DFT results

SrLa2Mg3 [P4/mmm] / r2SCAN / compression modulus: 29 GPa
Hf3O3N2 [Cm] / r2SCAN / compression modulus: 199 GPa